Simulation summary

r2SCAN+D3(BJ) predicts that 1T-vanadium diselenide (-1.6% biaxial strain in the (0001) plane) has a net magnetization of 0.36 Bohr magnetons per atom.
AM05 predicts that HfCrAs2 (P-3m1, #164) has a net magnetization of 0.00 Bohr magnetons per atom.
DFT-PBEsol predicts that Pd5FeCo2 (I4/mmm, #139) has a net magnetization of 1.10 Bohr magnetons per atom.
DFT (r2SCAN) predicts that NiLi2O2 (R-3m, #166) has a net magnetization of 0.40 Bohr magnetons per atom.
DFT-PBEsol gives SrMn2P2 (P-3m1) a net magnetization of 0.70 Bohr magnetons per atom.
vdW-DF-cx gives PtMnTe4 (P2/m) (remark: not the ground state) a net magnetization of 0.54 Bohr magnetons per atom.
HSE12s predicts that FeCo4Ga3 (P4/mmm) has a net magnetization of 1.36 Bohr magnetons per atom.
DFT (LDA) predicts that Er2CaS3 (P-3m1, #164) has a net magnetization of 0.86 Bohr magnetons per atom.
LDA (VWN) predicts that W3Fe5 (P4/mmm) (at 4.5 GPa) has a net magnetization of 1.11 Bohr magnetons per atom.
DFT-PBEsol predicts that Hf2MnRu (Fm-3m) (on the lattice of Ta2MnRu) has a net magnetization of 0.06 Bohr magnetons per atom.
mBEEF predicts that Mn3Nb2Si (R-3m, #166) has a net magnetization of 0.73 Bohr magnetons per atom.
HSE12s predicts that Co3Ge (Pm-3m, #221) has a net magnetization of 1.30 Bohr magnetons per atom.
DFT (r2SCAN) predicts that vanadium disulfide (VS2) (Pa-3, #205) (on the lattice of MnS2) has a net magnetization of 1.00 Bohr magnetons per atom.
HSE12s gives Mn2RhB2 (Cmmm) (+1.5% shear strain between [010] and [001]) a net magnetization of 1.72 Bohr magnetons per atom.
LAK predicts that Sc2V2O7 (C2/m) has a net magnetization of 0.18 Bohr magnetons per atom.
BLYP gives Ni2FeMn3 (P4/mmm, #123) (-1.5% biaxial strain in the (110) plane) (remark: doubtful: the cells may be in different spin or electronic states, so their differences needn't come from the stated change) a net magnetization of 1.98 Bohr magnetons per atom.